Simulation summary

orthorhombic Hf4Ta2O13 (hafnium tantalum oxide) [Ima2, No. 46], start: r²SCAN by GW (G0W0@r²SCAN) → theoretical bandgap energy 4.62 eV
Y7Pt3 [P63mc] by PBE → volume per atom 27.0 Å3/atom